Calculated properties

According to DFT-r2SCAN, Sn2O(SO4) [C2/m] has a net spin moment of 0.00 μ_B/atom. According to DFT-r2SCAN, KInCl3 [No. 149] has a net spin moment of 0.00 μ_B/atom. At the r²SCAN+rVV10 level, InSiH2Cl [No. 11] shows a net spin moment of 0.00 μ_B/atom. According to r²SCAN+rVV10, anti-Ruddlesden-Popper Ba4Bi2O has a net spin moment of 0.00 μ_B/atom.